Calculated properties

compound, symmetry, system, lab value, theory, remark, valence band maximum below the vacuum level [eV]
(010)-oriented ordered GaAs0.8Sb0.2 surface, Cm, 8.1 Å thin film, -, GGA-PBEsol, -, 4.86
(11-20)-oriented anti-CdCl2-type Cs2O surface, -, 8.3 Å thin film, -, r²SCAN, -, 2.00
Hf3Zr2S10, C2/m, "sheet, 2 layers", -, RPBE, -, 6.28
ordered W0.5Mo0.5Te2, Cm, "two-dimensional structure, layer number N = 1", -, r2SCAN+rVV10, -, 4.98
2H-SiC, P63mc, "(10-10) surface, 10.7 Å film, hydrogen-capped", -, r²SCAN, -, 5.12
(11-20)-oriented ordered Ga0.8Al0.2Sb surface, R3m, 8.7 Å thin film, -, GGA-PBEsol, -, 4.61
chalcopyrite ZnSnAs2, I-42d, "(110) surface, 8.3 Å film", -, optB88-vdW, -, 4.91
wurtzite GaN, P63mc, "(10-10) surface, 8.4 Å film", GaN (P63mc): ionisation energy = 7.5 eV (p-type; sum of electron affinity and band gap), HSE06@PBE, -, 6.51
(110)-oriented cubic HgTe surface, F-43m, 9.2 Å thin film, HgTe (F-43m): ionisation energy = 5.5 eV (photoelectric threshold), HSE, -, 5.29
(11-20)-oriented Cd2AsCl surface, P3m1, 4.4 Å thin film, -, GGA-PBEsol, -, 5.59
(100)-oriented InGa2N3 surface, Cmc21, 5.0 Å thin film, -, HSE06@PBE, -, 6.74
(110)-oriented Li3Sb surface, Fm-3m, 9.3 Å thin film, "Li3Sb (α, Na3As type, P63/mmc): ionisation energy = 3.9 eV (photoemissive threshold)", TPSS, -, 3.81
(11-20)-oriented ordered In0.75Ga0.25N surface, R3m, 3.4 Å thin film, -, GGA-PBEsol, -, 5.56
Bi3SbTe6, Pm, "two-dimensional structure, layer number N = 1", -, PBE+D3(BJ), -, 5.20
(11-20)-oriented MgIn2HfO6 surface, P-3m1, 7.0 Å thin film, -, GGA-PBEsol, -, 5.89
(100)-oriented In2AlAs2Sb surface, Imm2, 4.3 Å thin film, -, PW91, -, 5.13
(010)-oriented InAlGa2P4 surface, Cm, 4.0 Å thin film, -, GGA-PBEsol, -, 5.79
(110)-oriented zircon LuVO4 surface, -, 7.4 Å thin film, -, GGA-PBEsol, -, 7.64
LaCu2InO4, C2/m, "(010) surface, 5.5 Å film", -, r²SCAN, -, 3.96
(010)-oriented ScCu2AlO4 surface, C2/m, 4.5 Å thin film, -, GGA-PBEsol, -, 4.38
(110)-oriented SnGeSi surface, C2/m, H-capped slab of thickness 7.9 Å, -, GGA-PBE, -, 4.98
(110)-oriented GaAs surface, -, 6.0 Å thin film, "ionisation energy = 5.5 eV (zinc blende, single crystal, (110) face, cleaved in UHV)", revTPSS, -, 5.01
ordered WS0.5Se1.5, C2/m, "two-dimensional structure, layer number N = 1", -, r2SCAN+D3(BJ), doubtful, 5.28
BiSbSeTe2, R3m, "two-dimensional structure, layer number N = 1", -, r2SCAN+D3(BJ), doubtful, 5.33
PbO, P4/nmm, "sheet, 3 layers", -, HSE06@PBE, -, 4.89
(010)-oriented alpha-HGaO2 surface, Pnma, 4.5 Å thin film, -, HSE06@PBE, -, 9.86
Ge2TeSe, -, sheet, -, GGA-PBE, -, 4.35
stishovite (SiO2), P42/mnm, "(001) face, 12.1 Å thin film", SiO2 (amorphous): ionisation energy = 9.4 eV, PBEsol+D3, -, 6.49
(001)-oriented LiCu2F5 surface, Cmcm, 14.6 Å thin film, -, r²SCAN, -, 7.70
(11-20)-oriented SnSi5 surface, P3m1, H-capped slab of thickness 8.0 Å, -, HSE06@PBE, -, 5.04
(11-20)-oriented SnCSi6 surface, R3m, 3.7 Å thin film, -, LDA, -, 4.81
(11-20)-oriented ordered Sn0.25Ge0.75 surface, R3m, H-capped slab of thickness 6.3 Å, -, LDA, -, 4.36